With LAK on r2SCAN geometries, we obtain for an O atom (bonded to 1 In, 2 Ga and 1 Zn; 2.78 Å from the defect) at interstitial H (charge +1; as a hydroxyl; nearest metals Ga at 2.4 Å, Ga at 2.6 Å, In at 2.7 Å, In at 2.8 Å and Ga at 2.9 Å) in amorphous InGaZnO4 cooled from the melt at 270 K/ps (remark: such values missed their lab check; a learned potential made the glass) an oxygen-17 quadrupolar coupling C_Q of 2.45 MHz.